Computed values

HISS gives an Al-for-Sn substitution in tetragonal rutile SnO2 (net spin moment: 1 μB for charge 0, 0 μB for charge -1) a mass-weighted displacement ΔQ between the charge states (0/-1) of 3.04 amu^½ Å and a largest displacement of an atom between the charge states (0/-1) of 0.22 Å.